Calculated properties

Task: estimate the PBEsol result for a neutral Rh-on-Y antisite in YRh2 (space group Fd-3m) (24-atom cell).
Answer: D(E) averaged from about 0.4 eV below to about 0.4 eV above EF 0.892 states/eV per atom

Q: What does r2SCAN+rVV10 give for ordered Sn0.25Si0.25Ge0.5 (space group Pm, no. 6)?
A: The D(E) averaged from about 0.4 eV below to about 0.4 eV above EF is 0.052 states/eV per atom.

Q: What does optB86b-vdW give for ReWMo2P4I4 (space group Pm, no. 6)?
A: The D(E) averaged from about 0.4 eV below to about 0.4 eV above EF is 0.562 states/eV per atom.

Q: What does r²SCAN give for a neutral aluminum antisite on the lithium site in LiPtAl2 (space group Fm-3m, no. 225) (32-atom supercell)?
A: The D(E) averaged from about 0.4 eV below to about 0.4 eV above EF is 0.190 states/eV per atom.

Task: estimate the LAK result for cadmium replacing nickel (site 1 of 3) in CaHfNi10 (space group P6/mmm, no. 191) (dopant: Cd, 10%).
Answer: D(E) averaged from about 0.4 eV below to about 0.4 eV above EF 0.794 states/eV per atom, near-EF spin polarization -48.75 % and max. atomic spin moment ms 0.493 μ_B

Task: estimate the PBEsol result for Nb substituting for W in WIrO4 (space group P-421m) (25% Nb).
Answer: D(E) averaged from about 0.4 eV below to about 0.4 eV above EF 0.407 states/eV per atom

Q: What does PBE give for face-centered cubic Al?
A: The D(E) averaged from about 0.4 eV below to about 0.4 eV above EF is 0.416 states/eV per atom.

Task: estimate the LDA result for CoNiSi4 (space group R-3m, no. 166).
Answer: D(E) averaged from about 0.4 eV below to about 0.4 eV above EF 0.202 states/eV per atom

Q: What does revTPSS give for a neutral interstitial hydrogen atom in hcp Li (48-atom supercell)?
A: The D(E) averaged from about 0.4 eV below to about 0.4 eV above EF is 0.422 states/eV per atom.

Q: What does PBEsol give for the neutral nitrogen self-interstitial in Ni3N (space group P6_322, no. 182) (24-atom supercell)?
A: The D(E) averaged from about 0.4 eV below to about 0.4 eV above EF is 0.601 states/eV per atom.

Task: estimate the GFN1-xTB (tight binding) result for a neutral germanium vacancy (3-fold site) in SnSi3C2Ge2 (space group R3m, no. 160) (32-atom supercell).
Answer: D(E) averaged from about 0.4 eV below to about 0.4 eV above EF 0.206 states/eV per atom

Task: estimate the r²SCAN result for LaPd2Ge2 (space group I4/mmm).
Answer: D(E) averaged from about 0.4 eV below to about 0.4 eV above EF 0.534 states/eV per atom

Q: What does AM05 give for Hf substituting for Ca (14-fold site) in Ca2CdGe (space group Fmmm) (12.5% Hf)?
A: The D(E) averaged from about 0.4 eV below to about 0.4 eV above EF is 0.468 states/eV per atom.

Q: What does PW91 give for Ni substituting for Pd in PdGa5 (space group I4/mcm) (1 in 4) (remark: doubtful)?
A: The D(E) averaged from about 0.4 eV below to about 0.4 eV above EF is 0.250 states/eV per atom.

Q: What does LDA give for phosphorus replacing carbon in ordered Hf0.5Zr0.5C (space group R-3m, no. 166) (1 out of 14)?
A: The D(E) averaged from about 0.4 eV below to about 0.4 eV above EF is 0.164 states/eV per atom.

Task: estimate the PBEsol result for a neutral silicon vacancy in ordered Sn0.5Si0.125Ge0.375 (space group P3m1, no. 156) (32-atom supercell).
Answer: D(E) averaged from about 0.4 eV below to about 0.4 eV above EF 0.262 states/eV per atom

Q: What does PBE give for the neutral antimony self-interstitial in InGaAsSb (space group R3m, no. 160) (52-atom supercell)?
A: The D(E) averaged from about 0.4 eV below to about 0.4 eV above EF is 0.137 states/eV per atom.

Task: estimate the r²SCAN result for scandium replacing aluminum in B2 AlRu (dopant: Sc, 12.5%) (remark: doubtful).
Answer: D(E) averaged from about 0.4 eV below to about 0.4 eV above EF 0.706 states/eV per atom

Q: What does PBE+D3(BJ) give for a neutral tin antisite on the sulfur site in SnPtSSe3 (space group P3m1, no. 156) (24-atom supercell)?
A: The D(E) averaged from about 0.4 eV below to about 0.4 eV above EF is 0.278 states/eV per atom.

Task: estimate the LDA result for Zr6CN5 (space group P-3m1, no. 164).
Answer: D(E) averaged from about 0.4 eV below to about 0.4 eV above EF 0.296 states/eV per atom

Task: estimate the PBEsol result for gallium replacing silicon (site 3 of 3) in Si5CGe4 (space group I-4m2, no. 119) (dopant: Ga, 20%) (remark: doubtful).
Answer: D(E) averaged from about 0.4 eV below to about 0.4 eV above EF 0.183 states/eV per atom

Task: estimate the PBEsol result for YFe2Si2 (space group I4/mmm, no. 139) (remark: doubtful).
Answer: D(E) averaged from about 0.4 eV below to about 0.4 eV above EF 0.835 states/eV per atom

Task: estimate the PBEsol result for CoSnO3 (space group R32, no. 155) (remark: doubtful).
Answer: D(E) averaged from about 0.4 eV below to about 0.4 eV above EF 0.591 states/eV per atom and near-EF spin polarization -91.88 %

Q: What does WC give for a neutral Pt vacancy in RhPt2 (space group P-3m1) (under +1.5% of biaxial strain in the (0001) plane ({111} on the underlying cubic axes), 27-atom cell)?
A: The D(E) averaged from about 0.4 eV below to about 0.4 eV above EF is 1.615 states/eV per atom.